{"formula": "pristine (111) facet of Cu", "case": "ordered monolayer of the carboxylic acid C7H5F9O2 (R-COOH → RCOO* + ½ H2, R = 1H,1H,2H,2H-perfluorohexyl), 2.6 molecules per nm², 1 per cell", "xc": "r²SCAN+rVV10 on rev-vdW-DF2 geometries", "remark": "not checked against measurements", "energy change per molecule on reaction of the gas with the uncoated surface (negative if energy is released) [eV]": -1.18, "surface work function prior to functionalisation [eV]": 4.97}